At the LAK on r2SCAN geometries level, an In atom (neighbours O at 2.17, 2.19, 2.20, 2.21, 2.23 and 2.32 Å; nearest metal Zn at 3.09 Å; 6.02 Å from the defect) at an O vacancy (charge +1; the missing O was bonded to 1 In and 3 Zn; nearest metals In at 2.2 Å, Zn at 2.4 Å, Zn at 2.5 Å, Zn at 2.6 Å and Zn at 3.3 Å) in a-In-Zn-O (cation ratio In:Zn = 1:2) (remark: a learned potential made the glass; the structure isn't a minimum in HSE06; it may ionize in a larger cell; this form is never the stable one in HSE06) shows a s-orbital spin population in the atom's PAW sphere of 0.001 electrons, a p spin population ρp inside the atom's PAW sphere of 0.001 electrons and a d-projected spin population within the atomic PAW sphere of 0.001 electrons.

At the LAK on r2SCAN geometries level, a Ga atom (neighbours O at 1.80, 1.81, 1.87 and 1.91 Å; nearest metal Zn at 2.81 Å; 4.84 Å from the defect) at an O vacancy holding one H (charge 0; as H on metal; the missing O was bonded to 1 In, 1 Ga and 1 Zn; nearest metals Zn at 2.1 Å, Ga at 2.2 Å, In at 2.3 Å, Zn at 2.8 Å and In at 3.0 Å) in amorphous InGaZnO4 of low density (5.24 g/cm³) (remark: a learned potential made the glass; this form is never the stable one in HSE06) shows a s-orbital spin population in the atom's PAW sphere of 0.003 electrons, a p spin population ρp inside the atom's PAW sphere of 0.004 electrons and a d-projected spin population within the atomic PAW sphere of 0.001 electrons.